At the HSE06 on r2SCAN geometries level, an In atom (bonded to 5 O; 3.77 Å from the defect) at interstitial H (charge +1; as a hydroxyl; nearest metals In at 2.5 Å, Ga at 2.6 Å, Ga at 2.7 Å, Zn at 2.7 Å and In at 3.0 Å) in amorphous InGaZnO4 (a-InGaZnO4) (remark: such values missed their lab check, which had only other elements; a learned potential made the glass) shows a ¹¹⁵In NMR quadrupolar coupling parameter C_Q of -277 MHz.